First-principles data

gaseous Ti(MeCp)(OEt)3
functional: PBE0-D3(BJ)
shortest Ti-C distance (centre to ligand): 2.367 Å
longest Ti-C distance (centre to ligand): 2.422 Å
shortest Ti-O distance (centre to ligand): 1.801 Å
longest Ti-O distance (centre to ligand): 1.834 Å
intrinsic atomic orbital charge on the central Ti: 1.43 e
Bader charge on the central Ti: 2.18 e

gaseous Ti(C5Me5)I3
functional: PBE0-D3(BJ)
shortest Ti-C distance (centre to ligand): 2.338 Å
longest Ti-C distance (centre to ligand): 2.356 Å
Ti-I distance (centre to ligand): 2.602 Å
intrinsic atomic orbital charge on the central Ti: 0.96 e
Bader charge on the central Ti: 1.73 e